{"compound": "L10 CoPt", "system": "no spin", "method": "LDA", "density of electronic states g(E) within roughly 0.4 eV on either side of the Fermi level [states/eV per atom]": 2.094}
{"compound": "TaW", "space_group": "Cmmm", "method": "LDA", "density of electronic states g(E) within roughly 0.4 eV on either side of the Fermi level [states/eV per atom]": 0.717}
{"compound": "ZrPdNi2Si4", "space_group": "Pm", "method": "r2SCAN", "density of electronic states g(E) within roughly 0.4 eV on either side of the Fermi level [states/eV per atom]": 0.396}
{"compound": "V4Ni4SnSi3", "space_group": "P-43m, #215", "method": "PBE", "density of electronic states g(E) within roughly 0.4 eV on either side of the Fermi level [states/eV per atom]": 0.923, "spin polarisation near the Fermi level [%]": 73.33, "largest on-site spin moment [μB]": 1.207}
{"compound": "RuCoPt2Si8", "space_group": "P4mm", "method": "PW91", "density of electronic states g(E) within roughly 0.4 eV on either side of the Fermi level [states/eV per atom]": 0.293}
{"compound": "Ni11Ge2Se4", "space_group": "P4mm, #99", "system": "+2.4% biaxial strain in the (001) plane", "method": "LDA", "density of electronic states g(E) within roughly 0.4 eV on either side of the Fermi level [states/eV per atom]": 0.744}
{"compound": "In3Cu5O4", "space_group": "Cm, #8", "system": "at 6 GPa", "method": "PBE", "remark": "doubtful", "density of electronic states g(E) within roughly 0.4 eV on either side of the Fermi level [states/eV per atom]": 0.180}
{"compound": "MoAl5", "space_group": "P6322", "system": "-1% uniaxial strain along [0001]", "method": "r2SCAN", "density of electronic states g(E) within roughly 0.4 eV on either side of the Fermi level [states/eV per atom]": 0.182, "strain-induced change in total energy [meV/atom]": 1.291, "applied uniaxial stress (σ > 0 for tension) [GPa]": -2.833}
{"compound": "ordered NiGe0.125Si0.875", "space_group": "Pm, #6", "system": "+3% biaxial strain in the (100) plane", "method": "PBEsol", "density of electronic states g(E) within roughly 0.4 eV on either side of the Fermi level [states/eV per atom]": 0.323, "strain-induced change in total energy [meV/atom]": 13.03, "mean biaxial stress (tension positive) [GPa]": 5.499}
{"compound": "PdSe2", "space_group": "Pa-3", "system": "-1% biaxial strain in the (111) plane", "method": "PBE", "density of electronic states g(E) within roughly 0.4 eV on either side of the Fermi level [states/eV per atom]": 0.560, "strain-induced change in total energy [meV/atom]": 1.364, "mean biaxial stress (tension positive) [GPa]": -1.071}
{"compound": "PtNi3Ge4", "space_group": "P21/m, #11", "method": "PBE", "density of electronic states g(E) within roughly 0.4 eV on either side of the Fermi level [states/eV per atom]": 0.342}
{"compound": "TiMoS5", "space_group": "Pmn21", "system": "at 4 GPa", "method": "RPBE", "density of electronic states g(E) within roughly 0.4 eV on either side of the Fermi level [states/eV per atom]": 0.563}
{"compound": "Zr2Nb4C3N3", "space_group": "P3m1, #156", "system": "-1.2% biaxial strain in the (10-10) plane", "method": "PBE", "density of electronic states g(E) within roughly 0.4 eV on either side of the Fermi level [states/eV per atom]": 0.287, "strain-induced change in total energy [meV/atom]": 6.623, "mean biaxial stress (tension positive) [GPa]": -7.542}
{"compound": "Sn6Si5C", "space_group": "P3m1, #156", "method": "LDA", "density of electronic states g(E) within roughly 0.4 eV on either side of the Fermi level [states/eV per atom]": 0.264}
{"compound": "Co2Ir", "space_group": "I4/mmm, #139", "system": "at 5 GPa", "method": "PBE", "density of electronic states g(E) within roughly 0.4 eV on either side of the Fermi level [states/eV per atom]": 1.301, "largest on-site spin moment [μB]": 1.470}
{"compound": "Re2STe3", "space_group": "P-3m1", "method": "rev-vdW-DF2", "density of electronic states g(E) within roughly 0.4 eV on either side of the Fermi level [states/eV per atom]": 0.845}